Simulation summary

## gaseous BMeI, name: iodo(methyl)boron
binary-encounter-Bethe (BEB) theory on G0W0 levels//ωB97X-D3(BJ) results
remark: not checked against measurements
energy of the electron-impact ionisation cross-section maximum: 60 eV